Calculated properties

Formula  Space group  Theory  Excess enthalpy over a mechanical mixture of Cm InGa₄N₅ and Cm InB₄N₅ [meV atom⁻¹]
InGa2B2N5  P1  DFT (r2SCAN)  99.22